{"formula": "gaseous [MoF4]2", "xc": "PBE0-D3(BJ)", "remark": "a ground state's spin is unsure", "energy of the broken-symmetry singlet relative to the quintet [kJ/mol]": 0.9}